Simulation summary

Formula & System & Theory & Remark & Largest harmonic wavenumber of the hydrogen vibrations [1/cm] & q$_{Bader}$(H) [e] \\
\hline
hydrogen interstitial (H_i) in a-In-Sn-Zn-O with In:Sn:Zn = 1:1:1 & charge -1, with H bonded to Zn at 1.56 Å, Sn at 1.95 Å, and 2.46 Å from the nearest O & DFT (r2SCAN) & a learned potential made the glass; this method's wavenumbers just missed their lab check & 1872 & -0.42 \\
an O vacancy holding one H in amorphous Al-Sn-Zn oxide (Al:Sn:Zn = 1:2:4) & charge +1, with H bonded to Sn at 1.83 Å, Zn at 2.24 Å, and 2.49 Å from the nearest O & DFT (r2SCAN) & a learned potential made the glass; this method's wavenumbers just missed their lab check & 1323 & -0.43 \\
hydrogen-occupied oxygen vacancy (one H) in a-In-W-Zn-O, metal atomic ratio In:W:Zn = 3:1:2 & charge -1, with H bonded to W at 1.75 Å, In at 2.26 Å, In at 2.30 Å, In at 2.40 Å, and 2.34 Å from the nearest O & DFT (r2SCAN) & a learned potential made the glass; this method's wavenumbers just missed their lab check & 1746 & -0.45 \\
hydrogen interstitial (H_i) in amorphous In-Sn oxide with In:Sn = 5:1 & charge -1, with H bonded to In at 1.92 Å, In at 1.96 Å, and 2.26 Å from the nearest O & DFT (r2SCAN) & a learned potential made the glass; this method's wavenumbers just missed their lab check & 1240 & -0.42 \\
hydrogen interstitial (H_i) in a-In-Hf-Zn-O with In:Hf:Zn = 3:1:2 & charge -1, with H bonded to Zn at 1.53 Å, and 2.51 Å from the nearest O & DFT (r2SCAN) & a learned potential made the glass; this method's wavenumbers just missed their lab check & 1884 & -0.38 \\
hydrogen interstitial (H_i) in amorphous Sn-Zn oxide with Sn:Zn = 1:1 & charge -1, with H bonded to Zn at 1.66 Å, Sn at 1.82 Å, and 2.50 Å from the nearest O & DFT (r2SCAN) & a learned potential made the glass; this method's wavenumbers just missed their lab check & 1802 & -0.44 \\
hydrogen-occupied oxygen vacancy (one H) in a-In-Ga-Mg-O, metal atomic ratio In:Ga:Mg = 1:1:1 & charge -1, with H bonded to In at 1.80 Å, Mg at 2.24 Å, and 2.77 Å from the nearest O & DFT (r2SCAN) & a learned potential made the glass; this method's wavenumbers just missed their lab check & 1567 & -0.51 \\
an O vacancy holding one H in amorphous In-Sn-Zn oxide (In:Sn:Zn = 4:1:1) & charge +1, with H bonded to Sn at 1.78 Å, In at 2.19 Å, and 2.47 Å from the nearest O & DFT (r2SCAN) & a learned potential made the glass; this method's wavenumbers just missed their lab check & 1660 & -0.43 \\
substitutional H on an O site in amorphous indium tin oxide (In/Sn = 1/1) & charge -1, with H bonded to Sn at 1.73 Å, In at 2.06 Å, and 2.23 Å from the nearest O & DFT (r2SCAN) & a learned potential made the glass; this method's wavenumbers just missed their lab check & 1716 & -0.38 \\
hydrogen interstitial (H_i) in amorphous In-Mg oxide with In:Mg = 5:1 & charge -1, with H bonded to In at 1.90 Å, In at 1.97 Å, In at 2.29 Å, and 2.40 Å from the nearest O & DFT (r2SCAN) & a learned potential made the glass; this method's wavenumbers just missed their lab check & 1425 & -0.46 \\